{"formula": "N substituting for O, with F added, near the a-SiO₂/a-InGaZnO₄ interface", "case": "d_int = 6.5 Å (in a-InGaZnO₄, from interface #1)", "xc": "r²SCAN", "remark": "one site in one model; includes a wider rearrangement of the stack; its depth differs with its charge; not checked against measurements", "binding energy Eb referenced to an isolated F atom, positive for a bound state, with the defect charge unchanged at +1 [eV]": 4.23, "binding energy Eb referenced to an isolated F atom, positive for a bound state, with the defect charge unchanged at 0 [eV]": 3.47}
{"formula": "near-interface V_O–F complex for SiO₂ on polar-face 4H-SiC", "case": "depth 0.7 Å from interface 2 into amorphous SiO₂, 4H-SiC C face (0001̄)", "xc": "HISS", "remark": "one site in one model; its depth differs with its charge; not checked against measurements", "binding energy Eb referenced to an isolated F atom, positive for a bound state, with the defect charge unchanged at 0 [eV]": 4.87, "binding energy Eb referenced to an isolated F atom, positive for a bound state, with the defect charge unchanged at -1 [eV]": 7.08, "BE vs. free F atom (EF at 4H-SiC VB edge, positive = bound) [eV]": 4.87, "binding energy relative to an isolated F atom with the Fermi level at midgap of 4H-SiC (positive = bound) [eV]": 4.87, "F removal energy referenced to the free atom at EF = Ev + Eg of 4H-SiC (positive if bound) [eV]": 6.33}
{"formula": "an O vacancy with added F near the interface of amorphous HfO2 on amorphous Al2O3", "case": "0.1 Å into the amorphous Al2O3 from interface 1", "xc": "r²SCAN", "remark": "one site in one model; a nearby site is lower; a lower state of another sort isn't counted; includes a wider rearrangement of the stack; not checked against measurements", "binding energy Eb referenced to an isolated F atom, positive for a bound state, with the defect charge unchanged at +1 [eV]": 7.43}
{"formula": "•N≡Ga3 dangling bond with an added F, near the interface of SiO₂ on polar-face GaN", "case": "in the GaN, 1.0 Å away from interface 2 with SiO₂, nitrogen face (0001̄)", "xc": "r²SCAN", "remark": "one site in one model; the site was built around H, so may be tight; a lower structure may be missing; not checked against measurements", "binding energy Eb referenced to an isolated F atom, positive for a bound state, with the defect charge unchanged at 0 [eV]": 2.13, "binding energy relative to an isolated F atom (positive if bound) with the Fermi level at the valence band maximum of GaN [eV]": 2.13}
{"formula": "V_O + F near the HfO₂/Si(001) interface", "case": "interface 1 (upper Si(001) against HfO₂) + 2.7 Å into a-HfO₂", "xc": "HSE", "remark": "one site in one model; a nearby site is lower; a lower state of another sort isn't counted; not checked against measurements", "binding energy Eb referenced to an isolated F atom, positive for a bound state, with the defect charge unchanged at +1 [eV]": 6.74}
{"formula": "ordinary Si-Si bond with one extra F, near the interface of Si₄O₅N₂ with Si(001)", "case": "d_int = 0.1 Å (in a-Si₄O₅N₂, from interface #2)", "xc": "HISS", "remark": "one site in one model; a lower state of another sort isn't counted; not checked against measurements", "Eb vs. free F atom (EF = EV of Si, positive if bound) [eV]": 4.27}
{"formula": "V_O + F near the interface of a-ZrO₂ on a-Al₂O₃", "case": "d_int = 1.8 Å (in a-ZrO₂, from interface #1)", "xc": "HSE", "remark": "one site in one model; a lower structure may be missing; not checked against measurements", "binding energy of F relative to a free F atom (positive if bound), Fermi level at the VBM of amorphous ZrO₂ [eV]": 1.82, "binding energy of F relative to a free F atom (positive if bound), Fermi level at midgap of amorphous ZrO₂ [eV]": 4.35}
{"formula": "near-interface V_O–F defect in the a-Al₂O₃/β-Ga₂O₃(2̄01) stack", "case": "d_int = 1.0 Å (in a-Al₂O₃, from interface #2)", "xc": "HISS", "remark": "one site in one model; a lower structure may be missing; not checked against measurements", "binding energy (positive if bound) relative to a free F atom (Fermi level at the VBM of β-Ga2O3) [eV]": 1.80, "binding energy (positive if bound) relative to a free F atom (Fermi level at mid-gap of β-Ga2O3) [eV]": 4.48, "binding energy (positive if bound) relative to a free F atom (Fermi level at the CBM of β-Ga2O3) [eV]": 7.15}
{"formula": "an O vacancy with added F near the interface of Al2O3 on Ga-terminated GaAs(001)", "case": "0.1 Å into the amorphous Al2O3 from interface 1, the upper cation-terminated (001) face of GaAs against Al2O3", "xc": "HSE", "remark": "one site in one model; not checked against measurements", "binding energy Eb referenced to an isolated F atom, positive for a bound state, with the defect charge unchanged at -1 [eV]": 6.07}
{"formula": "Al substituting for In, with F added, near the a-HfO₂/a-In₂O₃ interface", "case": "d_int = 0.3 Å (in a-In₂O₃, from interface #1)", "xc": "r²SCAN", "remark": "one site in one model; the passivant doesn't stay bonded at the defect; not checked against measurements", "binding energy of F relative to a free F atom (positive if bound), Fermi level at midgap of amorphous In₂O₃ [eV]": 2.61, "binding energy of F relative to a free F atom (positive if bound), Fermi level at the CBM of amorphous In₂O₃ [eV]": 3.18}
{"formula": "V_O + F near the interface of a-Al₂O₃ on a-SiO₂", "case": "d_int = 1.7 Å (in a-SiO₂, from interface #1)", "xc": "HISS", "remark": "one site in one model; not checked against measurements", "binding energy Eb referenced to an isolated F atom, positive for a bound state, with the defect charge unchanged at +1 [eV]": 6.93, "binding energy Eb referenced to an isolated F atom, positive for a bound state, with the defect charge unchanged at 0 [eV]": 3.11, "binding energy of F relative to a free F atom (positive if bound), Fermi level at the VBM of amorphous Al₂O₃ [eV]": 3.25, "binding energy of F relative to a free F atom (positive if bound), Fermi level at midgap of amorphous Al₂O₃ [eV]": 6.50}
{"formula": "dangling bond on a Si atom bonded to three N, with F added, near the interface of Si₃N₄ on the polar orientations of GaN", "case": "interface 2, GaN (0001̄) (N face)/amorphous Si₃N₄, d = 1.0 Å into the Si₃N₄", "xc": "HSE", "remark": "one site in one model; the site was built around H, so may be tight; a lower structure may be missing; not checked against measurements", "binding energy Eb referenced to an isolated F atom, positive for a bound state, with the defect charge unchanged at 0 [eV]": 6.60, "binding energy relative to an isolated F atom (positive if bound) with the Fermi level at the valence band maximum of GaN [eV]": 4.47, "Eb vs. free F atom (EF = Ev + Eg/2 in GaN, > 0 if bound) [eV]": 5.15, "binding energy relative to an isolated F atom with the Fermi level at the conduction band minimum of GaN (positive = bound) [eV]": 6.60}
{"formula": "C substituting for O, with F added, near the a-HfO₂/a-InGaZnO₄ interface", "case": "d_int = 0.9 Å (in a-InGaZnO₄, from interface #1)", "xc": "HSE", "remark": "one site in one model; includes a wider rearrangement of the stack; an unsure charge correction; not checked against measurements", "binding energy Eb referenced to an isolated F atom, positive for a bound state, with the defect charge unchanged at +3 [eV]": 4.61, "binding energy of F relative to a free F atom (positive if bound), Fermi level at the CBM of amorphous InGaZnO₄ [eV]": 4.13}
{"formula": "(V_O + F) near the interface of amorphous SiO₂ with overlying orthorhombic HfO₂(100)", "case": "within orthorhombic-phase HfO₂ at a distance of 0.3 Å from interface 1", "xc": "HSE", "remark": "one site in one model; includes a wider rearrangement of the stack; not checked against measurements", "binding energy Eb referenced to an isolated F atom, positive for a bound state, with the defect charge unchanged at +1 [eV]": 6.95}
{"formula": "normal Si–Si bond plus one extra F atom near the interface of SiO₂ with Si₀.₇₅Ge₀.₂₅(001) pseudomorphically strained to Si", "case": "in the Si₀.₇₅Ge₀.₂₅, 1.5 Å away from interface 1", "xc": "r²SCAN", "remark": "one site in one model; the passivant doesn't stay bonded at the defect; the defect moves or rebonds away from this site; its depth differs with its charge; not checked against measurements", "binding energy Eb referenced to an isolated F atom, positive for a bound state, with the defect charge unchanged at 0 [eV]": 4.62, "binding energy relative to an isolated F atom (positive if bound) with the Fermi level at the valence band maximum of Si₀.₇₅Ge₀.₂₅ [eV]": 4.62, "Eb vs. free F atom (EF = Ev + Eg/2 in Si₀.₇₅Ge₀.₂₅, > 0 if bound) [eV]": 4.62, "binding energy relative to an isolated F atom with the Fermi level at the conduction band minimum of Si₀.₇₅Ge₀.₂₅ (positive = bound) [eV]": 4.74}